Calculated properties

Within HSE06-D3(BJ)//r2SCAN+rVV10, the etch step (*O)3Si(OSi(CH3)3) + HF(g) + H2O(g) → (*O)2SiF(OSi(CH3)3) + *OH + H2O(g) (HF breaking the Si-O back bond, with H2O as the proton's relay) on SiO$_{2}$ (amorphous) with 2.1 × 10¹⁴ OSiMe3/cm² and 2.1 × 10¹⁴ OH/cm² (initial d(Si-O) = 1.59, 1.61, 1.65, 1.65 Å at the reacting Si, 1.61 Å bond broken, cell area 1.45 nm²) (remark: not checked against measurements; a better way to the gas may need less; one patch of a glass that a learned potential made; one site of one small amorphous model) is found to have an energy required to desorb the volatile reaction product of 0.44 eV.
Within r2SCAN ΔSCF on r2SCAN+rVV10 geometries, a surface Zn atom (bonded to 4 O; 1.3 Å below the adsorbate-free surface's top heavy atom) beside intact adsorbed SiMe3(NMe2) on hydroxylated wurtzite ZnO(0001) (5.6 bridging OH/nm²) (adsorbate coverage of 0.92 per nm²) (remark: its lab check passed, but had no case like this; the slab has an unscreened polarization field; the slab's own field lowers the top's lines by roughly 0.2 eV against the substrate's; a bond of the surface opens) is found to have a Zn 2p3/2 BE shift from the substrate signal of 0.27 eV and an initial-state contribution to the Zn 2p3/2 core-level shift relative to the substrate peak of 0.11 eV.